Calculated properties

Crystal, Space group, Case, Theory, Remark, Result
"bare Si(100), with buckled dimers (p(2×2))", -, "Cl atom (bonded to Si of the surface) of reacted SiHCl3 (split into Cl2HSi (on Si) and Cl (on Si)), coverage 0.85 per nm²", r2SCAN on r2SCAN+rVV10 geometries, other products may be lower, "Q_Bader of Cl (ground state) -0.76 e; Bader charge on Cl in the core-hole state, including the charge of the hole -0.03 e; Bader electrons gained by the adsorbate upon core-hole creation (overestimates the charge transfer) 0.15"
trigonal Cu2Al3, P-3m1, "copper on the aluminum site, crystallographic orbit of multiplicity 2, site-symmetry group 3m.", PBEsol + dilute-defect thermodynamics with r2SCAN vibrations, not checked against measurements, "base-10 logarithm of the equilibrium number of defects per lattice site at 400 °C in the stoichiometric compound -2.3; log10 of the equilibrium defect site fraction (per lattice site) at 400 °C, 0.2 at.% Al excess -2.3; log10 of the equilibrium defect site fraction (per lattice site) at 400 °C, 0.2 at.% Cu excess -2.2"
the reaction C2H5* → CH3* + CH2* on Si-terminated NiSi2(111), -, -, optB88-vdW//rev-vdW-DF2, not checked against measurements, ΔE_rxn (species adsorbed separately) 0.45 eV
"hydroxylated monoclinic ZrO2(-111), with 4.5 bridging OH per nm²", -, "bis(ethylcyclopentadienyl)ruthenium adsorbed on a full inhibitor layer of aniline (bound by aniline + OH* → C6H6N* + H2O; 2.3 per nm²), 1.33 nm² cell", transition-state theory on rev-vdW-DF2//r2SCAN+rVV10, not checked against measurements; with estimated vibrations, Arrhenius E_a for molecular desorption at 250 °C 0.75 eV; log10 of the first-order rate constant for molecular desorption in s⁻¹ at 150 °C 9.3; log10 of the first-order rate constant for molecular desorption in s⁻¹ at 250 °C 11.0; log10 of the first-order rate constant for molecular desorption in s⁻¹ at 350 °C 12.1
gas-phase EI fragmentation pathway CF3OH + e⁻ → CF3O + H⁺ + 2e⁻, -, parent molecule: trifluoromethanol, ωB97M-V//ωB97X-D3(BJ), -, thermodynamic threshold energy at 0 K 18.46 eV
rhombohedral LaAlO3, R-3c, Sn on La's site, HSE06, -, "shortest Sn–O bond length, q = +1 2.12 Å; off-center displacement of Sn (charge state +1) 0.55 Å; shortest Sn–O bond length, q = -1 2.55 Å; off-center displacement of Sn (charge state -1) 0.03 Å"
α-quartz silicon dioxide, -, "complex formed by a nitrogen-for-oxygen substitution and a boron-for-silicon substitution, charge +1, spin 1/2, about C1 symmetry, nucleus: B with 2 O at 1.32 to 1.33 Å and 1 N at 1.54 Å, part of the defect, 1.54 Å from the atom with the most spin", r2SCAN on HSE06 geometries, in a test radical the isotropic part was over 25% off the all-electron value, ¹¹B isotropic HFCC -23.4 MHz; axial part b of the boron-11 hyperfine tensor (where A∥ = a + 2b) 2.61 MHz
GeTe, R3m, "polar rhombohedral structure, in tension along [10-10], other stresses relaxed", RPBE, the same calculation in r2SCAN missed its lab check; the functionals may not fail in the same way; the crystal gives way abruptly, "theoretical tensile strength, taken at the first true-stress peak 1.00 GPa"
bare Ru(0001), -, "bis(cyclopentadienyl)dimethylhafnium adsorbed, 1.01 nm² cell", transition-state theory on optB88-vdW//r2SCAN+rVV10, not checked against measurements, Arrhenius E_a for molecular desorption at 250 °C 1.47 eV; log10 of the first-order rate constant for molecular desorption in s⁻¹ at 150 °C 0.3; log10 of the first-order rate constant for molecular desorption in s⁻¹ at 250 °C 3.7; log10 of the first-order rate constant for molecular desorption in s⁻¹ at 350 °C 5.9; log10 of the first-order rate constant for molecular desorption in s⁻¹ at 450 °C 7.5
a-In–Ga–Zn–O with cation ratio In:Ga:Zn = 2:1:2, -, "O atom (bonded to 1 In and 3 Zn; 3.69 Å from the defect) at interstitial H (charge -1; as a hydroxyl; nearest metals Zn at 2.3 Å, Zn at 2.4 Å, In at 2.5 Å, In at 2.7 Å and In at 3.3 Å)", LAK on r2SCAN geometries, "such values missed their lab check; a learned potential made the glass; metals trap two of the electrons, and in HSE06 such forms are almost never as stable as charge +1; includes a lasting rearrangement of the glass", C_Q(¹⁷O) -1.80 MHz
CH3NHC/Mo(110) adsorption system, -, -, r2SCAN+rVV10//rev-vdW-DF2, the same calculation in rev-vdW-DF2 missed its lab check, "ΔE_f (vs. CH4(g), NH3(g), H2(g)) 1.31 eV"
amorphous In-Zn oxide (In:Zn = 1:2), -, "In atom (neighbours O at 2.03, 2.12, 2.18 and 2.24 Å; H at 1.86 Å; nearest metal Zn at 2.83 Å; 1.86 Å from the defect) at an O vacancy holding one H (charge +1; as H on metal; the missing O was bonded to 4 In; nearest metals In at 1.9 Å, In at 2.2 Å, In at 2.5 Å, Zn at 2.9 Å and In at 2.9 Å)", HSE06 ΔSCF on r2SCAN geometries, "not checked against measurements; a learned potential made the glass; without the cell's charged background, about 0.2 eV higher per unit of positive charge", XPS chemical shift ΔE_b of the In 3d level relative to its mean in the defect-free film 0.18 eV
isolated slab of 3 cation layers cleaved from bulk rutile TiO2 (P42/mnm) along the (100) plane, -, before adsorption, r2SCAN+rVV10, the same calculation in HSE06 missed its lab check; the k-mesh can miss a band edge, ionisation energy from the bulk band edge (mean of both faces) 7.79 eV
"(110) facet of IrAl, Al/Ir-terminated, with adsorbed PF3", -, simulation cell of 1.02 nm² in the surface plane, rev-vdW-DF2, not checked against measurements, "coverage-averaged adsorption energy at 1.0/nm², per adsorbate, negative when stable -1.98 eV; coverage-averaged adsorption energy at 2.0/nm², per adsorbate, negative when stable -1.99 eV; coverage-averaged adsorption energy at 2.9/nm², per adsorbate, negative when stable -1.95 eV; coverage-averaged adsorption energy at 3.9/nm², per adsorbate, negative when stable -1.93 eV; coverage-averaged adsorption energy at 4.9/nm², per adsorbate, negative when stable -1.69 eV; coverage-averaged adsorption energy at 5.9/nm², per adsorbate, negative when stable -1.41 eV"
cubic zirconium mononitride (ZrN), Fm-3m, "titanium diffusion by exchange with a vacancy, at a Zr lattice site with a paired Zr vacancy, rich limits bounded by the pure elements or by spontaneously forming vacancies, no competing compounds included", PBEsol on r2SCAN geometries, the same calculation in r2SCAN missed its lab check; diffusion in real samples may be far faster, Q with thermal equilibrium vacancies (Zr-rich limit) 7.01 eV; Q with thermal equilibrium vacancies (N-rich limit) 4.03 eV
tetragonal copper dialuminide (CuAl2), I4/mcm, "free-standing 0.8 nm diameter [110] nanowire, periodic Al20Cu10 cell of 30 atoms, current parallel to the wire, at 300 K", r2SCAN, not checked against measurements, ballistic conductance G_b 3.92 G₀; area-specific ballistic conductance G_bal/A 0.598 ×10¹⁵ S/m²; Sharvin conductance per unit area relative to the bulk value 0.683; σ/σ_bulk (same constant τ) 0.295
cubic titanium mononitride (TiN), Fm-3m, Li_i migration, RPBE on r2SCAN geometries, not checked against measurements, "activation energy for migration in three dimensions 1.50 eV; solution energy at the highest saddle point, relative to bulk Li 5.52 eV"
wurtzite ZnO, P63mc, P on O's site, r2SCAN with HSE06 band edges, such peaks were too low in GaN; this method missed its lab check on levels, emission maximum assuming radiative hole capture by a center of charge -1 1.36 eV
vacuum-separated Hf0.5Zr0.5O2 (001) slab containing 6 cation planes and constructed from the non-centrosymmetric orthorhombic structure (space group Pca2_1), -, "polarization along c, Hf and Zr on alternating planes, (1×2) surface cell of 53 Å² with 1 OH⁻ bound to the positive side and 1 H⁺ to the negative side", r2SCAN+rVV10, not checked against measurements; sensitive to the arrangement of H; the k-mesh can miss a band edge, "χ (bulk CBM, P⁺ surface) 3.48 eV; bulk-referenced electron affinity (negative polarization face) 2.45 eV"
Cl on O's site in a stack of monoclinic ZrO2(010) between TiN(001) electrodes with 5.5 more O per nm², -, "in m-ZrO2, 10.4 Å from the outermost atomic plane of the electrode at interface 1, coordinated by 3 Zr, 9.2×10¹³ cm⁻²", r2SCAN, one site in one model; not checked against measurements, "formation energy at the Fermi energy of the electrode, using Cl2 and O2 molecules as chemical potential references 4.38 eV"
isolated neutral Li–Sc diatomic system, -, "classical trajectories on the repulsive branch of the lowest potential curve found, at the stated c.m. energy", scalar-relativistic r2SCAN, not checked against measurements, diffusion cross section at 100 eV 1.66 Å²; diffusion cross section at 300 eV 0.759 Å²; diffusion cross section at 1000 eV 0.292 Å²; diffusion cross section at 3000 eV 0.0998 Å²
amorphous In2O3, -, "In atom (with a share of the trapped electrons; neighbours O at 2.11, 2.24, 2.24 and 2.27 Å; nearest metal In at 2.87 Å; 3.12 Å from the defect) at interstitial H (charge -1; as a hydroxyl; nearest metals In at 2.6 Å, In at 2.7 Å, In at 3.0 Å, In at 3.1 Å and In at 3.2 Å)", LAK ΔSCF on r2SCAN geometries, "not checked against measurements; a learned potential made the glass; it may ionize in a larger cell; metals trap two of the electrons, and in HSE06 such forms are almost never as stable as charge +1; includes a lasting rearrangement of the glass; without the cell's charged background, about 0.2 eV higher per unit of positive charge", XPS chemical shift ΔE_b of the In 3d level relative to its mean in the defect-free film -0.28 eV
product complex of the gas-phase ligand exchange SiH3N(CH3)2 + Al(C2H5)3 → SiH2(CH2CH3)(N(CH3)2) + AlH(C2H5)2, -, singlet spin state, ωB97X-D3(BJ), -, ΔS with respect to the free reactants at 298 K and 1 bar -208.1 J/(mol K); nitrogen–aluminum interatomic distance for the additional bond joining the reactants 2.06 Å; order of the additional nitrogen-aluminum bond between the two reacting species from Mayer analysis 0.47; Σq_Hirshfeld (atoms of reactant 1) 0.13 e
gaseous Mo(NtBu)(NH2)2, -, name: diamido(tert-butylimido)molybdenum, binary-encounter-Bethe (BEB) theory on Hartree-Fock orbitals with an ωB97M-V threshold, not checked against measurements; Hartree-Fock's electronic state may differ from DFT's; a ground state's spin is unsure, total ionisation cross section σ_ion for 50 eV electrons 22.2 Å²; total ionisation cross section σ_ion for 70 eV electrons 23.4 Å²; total ionisation cross section σ_ion for 100 eV electrons 22.8 Å²; total ionisation cross section σ_ion for 200 eV electrons 18.2 Å²; total ionisation cross section σ_ion for 500 eV electrons 10.7 Å²; total ionisation cross section σ_ion for 1000 eV electrons 6.51 Å²
gaseous CoH(CO)3, -, -, ωB97X-D3(BJ), -, net dipole moment 0.45 D
isolated neutral Cl–Y diatomic system, -, "different orbitals for different spins, lowest state found", scalar-relativistic r2SCAN, "spin-contaminated, so the true ground state's may differ", difference between the numbers of majority- and minority-spin electrons at 1.1 Å 0.00
gas-phase EI fragmentation pathway RuO3 + e⁻ → RuO2 + O⁺ + 2e⁻, -, -, ωB97M-V//ωB97X-D3(BJ), "not checked against measurements; unsure, as CCSD(T) disagrees", thermodynamic threshold energy at 0 K 17.66 eV
near-interfacial V_O (H added) in HfO2/Si(001), -, "0.3 Å into the amorphous HfO2 from interface 1, the upper (001) face of Si against HfO2", TASK, one site in one model; one charge is only metastable; the passivant doesn't stay bonded at the defect; its depth differs with its charge; the same calculation in HSE06 missed its lab check, (+1/0) charge transition level above the Si VBM 1.46 eV
Ta_2 cluster supported on a MoS2 monolayer, -, no chemical reaction with the support, r2SCAN+rVV10, "this method missed its lab check; a much lower form may have been missed; rests on an intact structure that is metastable against reacting with the surface; the heaped form may be barely stable, or a saddle", energy of the heaped or upright form less the flat-lying form 1.35 eV
the reaction CH3Cl* → CH3* + Cl* on Al-terminated RuAl(100), -, -, RPBE//rev-vdW-DF2, not checked against measurements, ΔE_rxn (species adsorbed separately) -2.35 eV
adsorbed C2H4 on Al-terminated Al3Ti(110), -, -, rev-vdW-DF2, -, ΔZPE of adsorption 0.01 eV; net Bader charge of the adsorbate -1.44 e; ΔΦ_ads at an area of 1.4 nm² per adsorbate -0.02 eV; ω_max of the adsorbate (harmonic) 2961 cm⁻¹
gaseous AlMe3(NCMe), -, name: (acetonitrile)trimethylaluminium, binary-encounter-Bethe (BEB) theory on Hartree-Fock orbitals with an ωB97M-V threshold, not checked against measurements, total ionisation cross section σ_ion for 70 eV electrons 19.1 Å²; total ionisation cross section σ_ion for 100 eV electrons 18.3 Å²; total ionisation cross section σ_ion for 200 eV electrons 14.2 Å²; total ionisation cross section σ_ion for 500 eV electrons 8.20 Å²; total ionisation cross section σ_ion for 1000 eV electrons 4.94 Å²